Simulation summary

1. InGaZnO4 (amorphous, low density, 4.75 g/cm³), Ga atom (bonded to 4 O; 3.35 Å from the defect) at an O vacancy (charge 0; the missing O was bonded to 2 In and 1 Ga; nearest metals Ga at 1.4 Å, In at 1.7 Å, In at 2.3 Å, Ga at 3.3 Å and Zn at 3.8 Å): LAK on r2SCAN geometries (remark: such values missed their lab check; a learned potential made the glass) quadrupole coupling C_Q of ⁷¹Ga 12.9 MHz